Formula	Symmetry	Case	Functional	Result
Al5P2As3	I-4m2, No. 119	+2% biaxial strain in the (110) plane, other dimensions held	PET-MAD-S 1.6 (machine-learned potential)	strain energy per atom 8.660 meV/atom; average in-plane stress (tensile positive) 3.031 GPa
Hf2PtS5Se	P3m1, No. 156	+2% uniaxial strain along [1-100]	rVV10	strain energy per atom 3.586 meV/atom; uniaxial stress (tension positive) 2.609 GPa
In2Sb2S3Se3	R3m, No. 160	+1% biaxial strain in the (0001) plane	r2SCAN+D3(BJ)	strain energy per atom 1.756 meV/atom; average in-plane stress (tensile positive) 1.123 GPa
hexagonal CdS	-	-2.25% uniaxial strain along [1-100]	Stillinger-Weber (force field)	strain energy per atom 4.202 meV/atom; uniaxial stress (tension positive) -2.410 GPa
Ag2GeS3	Cc	-0.5% biaxial strain in the (010) plane	r2SCAN	strain energy per atom 0.262 meV/atom; average in-plane stress (tensile positive) -0.378 GPa
cubic perovskite CsYbCl3	-	+0.8% uniaxial strain along [110]	r2SCAN	strain energy per atom 0.225 meV/atom; uniaxial stress (tension positive) 0.279 GPa
SnGeSTe	Pm, No. 6	+1% biaxial strain in the (100) plane	PBEsol	strain energy per atom 1.162 meV/atom; average in-plane stress (tensile positive) 0.681 GPa
In4GaPAs4	R3m	+3% biaxial strain in the (0001) plane	PBEsol	strain energy per atom 17.20 meV/atom; average in-plane stress (tensile positive) 3.321 GPa
AgTaCl6	R-3, No. 148	+1.5% biaxial strain in the (0001) plane, other dimensions held	PBEsol	strain energy per atom 1.081 meV/atom; average in-plane stress (tensile positive) 0.449 GPa
hexagonal BN	-	+1.2% biaxial strain in the (0001) plane	LDA	strain energy per atom 7.932 meV/atom; average in-plane stress (tensile positive) 13.19 GPa
RbLiGeF6	P312, No. 149	+2.4% shear strain between [0001] and [1-100]	r2SCAN	strain energy per atom 0.430 meV/atom; shear stress τ 0.372 GPa
Mg3HgS4	P-43m, No. 215	+2% biaxial strain in the (110) plane	MACE-MPA-0 (machine-learned potential)	strain energy per atom 5.421 meV/atom; average in-plane stress (tensile positive) 1.796 GPa
Ti3Mo2Si2C7	R3m, No. 160	-0.75% biaxial strain in the (0001) plane	r2SCAN+rVV10	strain energy per atom 1.478 meV/atom; average in-plane stress (tensile positive) -2.494 GPa
Ge3Si	Pmma	+1.5% biaxial strain in the (010) plane	vdW-DF3-opt2	strain energy per atom 4.351 meV/atom; average in-plane stress (tensile positive) 2.137 GPa
SnSi2Ge3	I-4m2, No. 119	-2% uniaxial strain along [001]	WC	strain energy per atom 2.619 meV/atom; uniaxial stress (tension positive) -1.689 GPa
A-type La2O3	-	-1.5% uniaxial strain along [1-100]	mBEEF	strain energy per atom 0.535 meV/atom; uniaxial stress (tension positive) -0.792 GPa
VNi6Bi	P4/mmm	-2% biaxial strain in the (001) plane	r2SCAN	strain energy per atom 7.580 meV/atom; average in-plane stress (tensile positive) -5.380 GPa
BaGeO3	R-3, No. 148	+1% biaxial strain in the (11-20) plane	rigid-ion Morse (force field)	strain energy per atom 1.870 meV/atom; average in-plane stress (tensile positive) 2.112 GPa
ScAlN2	R3m, No. 160	+2% uniaxial strain along [0001]	PBEsol	strain energy per atom 4.275 meV/atom; uniaxial stress (tension positive) 5.702 GPa
FrCdCl3	Pm-3m, No. 221	+0.75% shear strain between [110] and [001]	PBEsol+D3(BJ)+SOC	strain energy per atom 0.076 meV/atom; shear stress τ 0.117 GPa
Li4OBr2	I4/mmm	+2.25% uniaxial strain along [110]	LAK	strain energy per atom 1.424 meV/atom; uniaxial stress (tension positive) 1.338 GPa
Ga3AlAs2Sb2	Pmm2, No. 25	+1.6% biaxial strain in the (100) plane, other dimensions held	MACE-MPA-0+D3(BJ) (machine-learned potential)	strain energy per atom 5.667 meV/atom; average in-plane stress (tensile positive) 2.129 GPa
Sc2AlN3	I4/mmm, No. 139	+2.25% uniaxial strain along [001]	GAM	strain energy per atom 3.720 meV/atom; uniaxial stress (tension positive) 4.998 GPa
SiGe	Pmma, No. 51	+1.5% biaxial strain in the (010) plane	PET-OMat-S (machine-learned potential)	strain energy per atom 5.075 meV/atom; average in-plane stress (tensile positive) 2.420 GPa
WMo2Se2Te4	P-6m2	-4.5% biaxial strain in the (0001) plane, other dimensions held	LDA	strain energy per atom 63.32 meV/atom; average in-plane stress (tensile positive) -10.63 GPa
zinc-blende BeS	-	+2% biaxial strain in the (110) plane, other dimensions held	mBEEF	strain energy per atom 8.240 meV/atom; average in-plane stress (tensile positive) 4.608 GPa
Cd2SnGeP4	I-4, No. 82	+3.6% biaxial strain in the (100) plane, other dimensions held	PBEsol	strain energy per atom 26.61 meV/atom; average in-plane stress (tensile positive) 4.644 GPa
skippenite (Bi2Se2Te)	R-3m	+1.2% shear strain between [1-100] and [11-20]	rVV10	strain energy per atom 0.374 meV/atom; shear stress τ 0.314 GPa
1T-SnSe2	P-3m1	+4.5% shear strain between [11-20] and [1-100]	PET-OMat-S+D3(BJ) (machine-learned potential)	strain energy per atom 5.744 meV/atom; shear stress τ 1.569 GPa
BaZnO2	P3_121, No. 152	-3.6% uniaxial strain along [0001], other dimensions held	MACE-MPA-0+D3(BJ) (machine-learned potential)	strain energy per atom 8.942 meV/atom; uniaxial stress (tension positive) -4.784 GPa
SnSi6C	P-42m, No. 111	-1.2% biaxial strain in the (001) plane	PBEsol	strain energy per atom 2.699 meV/atom; average in-plane stress (tensile positive) -1.937 GPa
Cd8S6SeTe	R3m, No. 160	-1% uniaxial strain along [0001]	PBEsol	strain energy per atom 0.529 meV/atom; uniaxial stress (tension positive) -0.647 GPa